Calculated properties

Si-Si bond cleavage in Si(SiH₃)F₂-SiH₃ (a cluster model of silicon) by HF in aqueous solution, 3 additional explicit H₂O, etchant at 1 mol L⁻¹, associative reaction path
functional: ωB97M-V/C-PCM//B3LYP-D4
remark: this method missed its lab check
G(product complex) − G(separated reactants) at 25 °C: -93.9 kJ/mol

AlSb (space group F-43m) doped with 5.4×10²⁰ cm⁻³ Mg occupying 3.12% of the Al sublattice, ordered neutral dopants, r2SCAN+rVV10 lattice parameters of the pristine host, spin-orbit coupling neglected
functional: HSE06 on r2SCAN geometries
remark: not checked against measurements
EV − EF: 0.166 eV
EC − EF: 1.865 eV

a-InZnO (In:Zn = 1:1), In atom (bonded to 5 O at 2.06 to 2.19 Å), non-defective cell, melt-quench realization 7
functional: HSE06 on r2SCAN geometries
remark: such values missed their lab check, which had only other elements; a learned potential made the glass; the sign means little, as η is near 1
nuclear quadrupole interaction constant C_Q(¹¹⁵In): -81 MHz

periclase (magnesium oxide), C substituting for O, total magnetization (μB): 0 for q = +6, 1 for q = +5
functional: HSE06
remark: it has rearranged away from the named sites; one charge is never the lowest (negative U); an unsure charge correction; such values missed their lab check
spectral width of the emission at T = 0 K (e⁻ capture, initial q = +6): 0.73 eV

Ru2Al3 (I4/mmm), C trapped at a vacancy of Al, the lowest of the inequivalent Al sites, C next to 4 Ru and 1 Al
functional: RPBE on rescaled r2SCAN geometries
remark: not checked against measurements
interstitial C–vacancy binding energy without zero-point correction (positive = attractive): 2.08 eV
C–vacancy binding energy (relative to interstitial C, positive for attraction, with r2SCAN ZPE correction): 2.09 eV

dissociation of adsorbed Mo(CO)₄ into adsorbed Mo(CO)₃ and CO on the (110) surface of tetragonal MoSi₂, Mo/Si-terminated
functional: RPBE//rev-vdW-DF2
remark: a ligand is bound by another atom than usual; the top lies below the separated reactants or products
activation energy from the adsorbed reactant: -0.11 eV

gas-phase formation of RuO(OOH)F₃ and HF from RuOF₄ and H₂O₂ by protonolysis
functional: transition-state theory with Eckart tunneling on PW6B95-D3(BJ)//ωB97X-D3(BJ)
remark: the same calculation in ωB97M-V missed its lab check on rates
log10 of the high-pressure-limit rate constant (cm³ molecule⁻¹ s⁻¹) at 100 °C: -15.3
log10 of the high-pressure-limit rate constant (cm³ molecule⁻¹ s⁻¹) at 200 °C: -15.1
log10 of the high-pressure-limit rate constant (cm³ molecule⁻¹ s⁻¹) at 300 °C: -14.9
log10 of the high-pressure-limit rate constant (cm³ molecule⁻¹ s⁻¹) at 400 °C: -14.7

N₂H₄* → NH₂NH* + H* on Ru(10-15) precovered with 2.2 tmm nm⁻², 1.35 nm² cell, tmm: trimethylenemethane
functional: harmonic transition-state theory on optB88-vdW//rev-vdW-DF2
remark: the same calculation in rev-vdW-DF2 missed its lab check on clean surfaces' barriers; the layer has a lower arrangement that the search missed; counts from the reactant's rearranged layer; the search may have missed a lower arrangement of the layer; any barrier to entering the layer is left out
log10 of the reactive sticking coefficient at 300 °C, neglecting site blocking by the layer: 0.0

hydroxylated α-Al₂O₃(0001) with 15.3 bridging OH per nm², reaction O-H* + O-Al(iBu)2* → (O)2Al(iBu)* + isobutane (later ligand exchange; following O-H* + Al(iBu)3 → O-Al(iBu)2* + isobutane; the grafted Al is bonded to one O and one OH of the surface), A_cell = 1.37 nm²
functional: transition-state theory on HSE06-D3(BJ)//r2SCAN+rVV10
remark: r2SCAN+rVV10 missed its lab check on barriers
log_10 of the elementary rate constant k in s⁻¹ for passage over the barrier at T = 100 °C: 3.0
log_10 of the elementary rate constant k in s⁻¹ for passage over the barrier at T = 200 °C: 5.2
log_10 of the elementary rate constant k in s⁻¹ for passage over the barrier at T = 300 °C: 6.6
log_10 of the elementary rate constant k in s⁻¹ for passage over the barrier at T = 400 °C: 7.6

zirconium disilicide (Cmcm), Ar in an interstitial position, Ar displaces one Si atom and takes its lattice site, in equilibrium with Ar at 1 bar, neglecting compound formation
functional: r²SCAN
remark: not checked against measurements
common logarithm of the equilibrium Ar-to-host atom ratio in solid solution at 100 °C: -117.4
common logarithm of the equilibrium Ar-to-host atom ratio in solid solution at 400 °C: -68.0
common logarithm of the equilibrium Ar-to-host atom ratio in solid solution at 800 °C: -45.1

hafnium oxide (Pca2₁), defect pair of Mg substituting for Hf and Ta substituting for Hf, charge 0, spin 1/2, about C1 symmetry, nucleus: Ta with 7 O at 1.86 to 2.22 Å, part of the defect, 3.49 Å from the atom with the most spin
functional: HSE06
remark: transition-metal guests' couplings missed their lab check; this charge is never the stable one; the PAW potential made test molecules' isotropic parts too large; the electron may be partly the host's own; the isotropic part lacks core polarization; in a test radical the isotropic part was over 25% off the all-electron value
isotropic part a_iso of the ¹⁸¹Ta hyperfine tensor: -0.73 MHz

diamond(001)-2×1 with H on all other surface sites, reaction C2H2(g) → C2H2* (addition to dangling bonds; one C atom bonds to each site) at the two atoms of one dimer (bare C and bare C), in-plane supercell area 1.01 nm²
functional: r2SCAN+rVV10
remark: not checked against measurements
adsorption energy prior to reaction, negative for binding: -0.23 eV
energy of reaction, from isolated reactants to product: -3.76 eV

amorphous In-Ga-Zn oxide (In:Ga:Zn = 1:2:1), O atom (bonded to 1 In, 1 Ga and 1 Zn at 1.81 to 2.11 Å) (the higher in coupling of 2 such), defect-free, quenched sample 7
functional: HSE06 on r2SCAN geometries
remark: such values missed their lab check; a learned potential made the glass
C_Q(¹⁷O): 5.41 MHz

CuBiP₂S₆ monolayer, CuInP₂S₆ structure type, antipolar configuration, cell rows with alternating polarization, in-plane lattice fixed to the polar form
functional: r²SCAN
remark: not checked against measurements
relative energy (polar phase taken as zero): -4.2 meV per 10-atom cell

Ge(001)-2×1 with adsorbed H on all spectator sites, band of the symmetric B-H stretch of BH2 bonded to two Ge (one mode per cell) at the reacting site after the step B2H6(g) → BH3* + BH3(g) (at the two atoms of one dimer (bare Ge and bare Ge)), 2.6 nm² per periodic cell
functional: GGA-PBEsol
remark: not checked against measurements; the product may have lower forms; rough, from few k-points
sum of the two in-plane components of the infrared intensity per cell: 0.5 km/mol

gas-phase formation of SiHCl(CH₂CH₃)₂ and Zn(C₂H₅)Cl from SiHCl₂CH₂CH₃ and Zn(C₂H₅)₂ via ligand exchange
functional: PBE0-D3(BJ)//ωB97X-D3(BJ)
remark: not checked against measurements
enthalpic barrier at 298 K from infinitely separated reactants along the singlet reaction path: 79.4 kJ/mol

a-GaZnO (Ga:Zn = 2:1), O atom (bonded to 3 Ga; 3.08 Å from the defect) at an O vacancy (charge +2; the missing O was bonded to 2 Ga and 1 Zn; nearest metals Zn at 1.8 Å, Ga at 2.1 Å, Ga at 2.6 Å, Zn at 3.0 Å and Ga at 3.3 Å)
functional: LAK on r2SCAN geometries
remark: such values missed their lab check; a learned potential made the glass
C_Q(¹⁷O): 6.00 MHz

a-SiO₂ (4.1 OH/nm²), etch step (*O)3SiF + HF(g) + MeOH(g) → (*O)2SiF2 + *OH + CH3OH(g) (HF breaking the Si-O back bond, with MeOH as the proton's relay), Si site, starting coordination 1 F (1.58 Å) + 3 O (1.60, 1.61, 1.63 Å), rupture of the 1.63 Å bond, lateral cell area 1.45 nm²
functional: transition-state theory on rev-vdW-DF2//r2SCAN+rVV10
remark: r2SCAN+rVV10 missed its lab check on barriers; one patch of a glass that a learned potential made; one site of one small amorphous model; the reference surface relaxed to a lower form; the surface is metastable, as it has a lower form
log10(k/s⁻¹) for barrier crossing from the adsorbed state at 25 °C: 0.7
log10(k/s⁻¹) for barrier crossing from the adsorbed state at 250 °C: 5.4
log10(k/s⁻¹) for barrier crossing from the adsorbed state at 600 °C: 8.0

reaction Si3H8* → SiH3SiH2* + SiH3* on Si-terminated IrSi(011) (axes b < a < c) precovered with 7.6 Si per nm², slab cell with a surface area of 1.57 nm²
functional: rev-vdW-DF2
remark: not checked against measurements
ΔE_rxn (species adsorbed separately): -1.11 eV

near-interface Ge dangling bond backed by three Ge, GeO₂ on Ge(001), 0.9 Å into the Ge from interface 1, total charge 0, reaction: Ge• + H2O → Ge-OH + H
functional: HISS
remark: one path at one site in one model; the bonds that change differ from those named; the released atom ends up bonded, not free; an end point may not be fully relaxed; may include a change elsewhere in the stack; the path dips below its end; not checked against measurements
EFS relative to neutral DB + H₂O(g): 1.30 eV

gaseous Nb(iPr)Cl4, name: tetrachloro(isopropyl)niobium
functional: G0W0@ωB97X-D3(BJ)//ωB97X-D3(BJ)
remark: not checked against measurements
binding energy of occupied level 1, counted from the highest, with levels of like energy grouped: 10.1 eV
binding energy of occupied level 2, counted from the highest, with levels of like energy grouped: 11.0 eV
binding energy of occupied level 3, counted from the highest, with levels of like energy grouped: 11.4 eV
binding energy of occupied level 4, counted from the highest, with levels of like energy grouped: 12.0 eV
binding energy of occupied level 5, counted from the highest, with levels of like energy grouped: 12.2 eV
binding energy of occupied level 6, counted from the highest, with levels of like energy grouped: 12.8 eV

gas-phase oxidative addition WCp2 + GeH4 → WH(GeH3)Cp2
functional: ωB97M-V//ωB97X-D3(BJ)
remark: spin-contaminated
Eckart-barrier tunneling enhancement factor at the highest saddle point of the singlet route at 100 °C: 1
Eckart-barrier tunneling enhancement factor at the highest saddle point of the singlet route at 200 °C: 1
Eckart-barrier tunneling enhancement factor at the highest saddle point of the singlet route at 300 °C: 1
Eckart-barrier tunneling enhancement factor at the highest saddle point of the singlet route at 400 °C: 1

GaN(10-10), with one F on each top Ga and one H on each top N, after replacing 4.1 N per nm² by 3 F each, reaction N(surface) + 3 HF(g) → 3 F(surface) + NH3(g), 0.99 nm² cell
functional: RPBE//r2SCAN+rVV10
remark: not checked against measurements
mean differential reaction energy over the range from zero to this coverage: -0.73 eV
coverage-averaged reaction energy, 3.0 nm⁻² → this coverage: -1.01 eV

CuCl(110), reaction Cu(en)* + Cl* → Cu vacancy + CuCl(en)(g) (en = ethylenediamine) at a top Cu atom (originally bonded to 3 Cl), 1.60 nm² cell
functional: HSE06-D3(BJ)//r2SCAN+rVV10
remark: not checked against measurements; the whole slab distorted, so it may not be the real surface
energy cost of releasing the etch product from the surface into the gas phase: 1.77 eV